First-principles data

| compound | case | method | result |
|---|---|---|---|
| gas-phase conversion of TaBr<sub>5</sub> to Ta(SiCl<sub>3</sub>)Br<sub>4</sub> via silylation by SiHCl<sub>3</sub> with release of HBr | - | ωB97X-D3(BJ) | r_Ta–Si (new bond in product 1) 2.57 Å; Mayer bond order of the new Ta-Si bond in the first product 0.86; Hirshfeld partial charge on the Ta atom of the first product 0.38 e; d(H–Br) of the new bond in the second product 1.42 Å; Mayer bond index for the H-Br bond formed in the second product 0.99 |
| the gas-phase silylation TaCl5 + Si2H6 → Ta(SiH3)Cl4 + SiH3Cl | - | ωB97X-D3(BJ) | r_Ta–Si (new bond in product 1) 2.60 Å; Mayer bond order of the new Ta-Si bond in the first product 0.98; Hirshfeld partial charge on the Ta atom of the first product 0.51 e; d(Si–Cl) of the new bond in the second product 2.05 Å; Mayer bond index for the Si-Cl bond formed in the second product 1.13; Hirshfeld charge of the silicon atom in the second product 0.34 e |
| gaseous Ta(SiMe3)F4⁺ | doublet, rearranged, cation of: tetrafluoro(trimethylsilyl)tantalum | ωB97X-D3(BJ) | r(Ta-Si) 3.561 Å; Ta-F distance (min.) 1.826 Å |
| gas-phase conversion of TaCl<sub>5</sub> to Ta(SiHCl<sub>2</sub>)Cl<sub>4</sub> via silylation by SiH<sub>2</sub>Cl<sub>2</sub> with release of HCl | - | ωB97X-D3(BJ) | r_Ta–Si (new bond in product 1) 2.55 Å; Mayer bond order of the new Ta-Si bond in the first product 0.86; Hirshfeld partial charge on the Ta atom of the first product 0.46 e; d(H–Cl) of the new bond in the second product 1.28 Å; Mayer bond index for the H-Cl bond formed in the second product 0.99 |
| gas-phase silylation reaction Ta(N(CH<sub>3</sub>)<sub>2</sub>)5 + SiH<sub>4</sub> → Ta(N(CH<sub>3</sub>)<sub>2</sub>)4(SiH<sub>3</sub>) + HN(CH<sub>3</sub>)<sub>2</sub> | - | ωB97X-D3(BJ) | r_Ta–Si (new bond in product 1) 2.64 Å; Mayer bond order of the new Ta-Si bond in the first product 0.95; Hirshfeld partial charge on the Ta atom of the first product 0.61 e; d(H–N) of the new bond in the second product 1.01 Å; Mayer bond index for the H-N bond formed in the second product 0.98 |
| gaseous Ta(SiH3)Cl4⁻ | doublet, anion of: tetrachloro(silyl)tantalum | ωB97X-D3(BJ) | r(Ta-Si) 2.579 Å; minimum Ta–Cl distance between central atom and ligand 2.334 Å; maximum centre-to-ligand Ta–Cl distance 2.404 Å; θ<sub>min</sub>(Cl–Ta–Cl) 90 °; max. bond angle Cl-Ta-Cl 179 °; θ<sub>min</sub>(Cl–Ta–Si) 87 ° |
| gas-phase conversion of TaI<sub>5</sub> to Ta(SiH<sub>3</sub>)I<sub>4</sub> via silylation by Si<sub>2</sub>H<sub>6</sub> with release of SiH<sub>3</sub>I | - | ωB97X-D3(BJ) | r_Ta–Si (new bond in product 1) 2.61 Å; Mayer bond order of the new Ta-Si bond in the first product 0.95; Hirshfeld partial charge on the Ta atom of the first product 0.29 e; d(Si–I) of the new bond in the second product 2.42 Å; Mayer bond index for the Si-I bond formed in the second product 1.14; Hirshfeld charge of the silicon atom in the second product 0.28 e |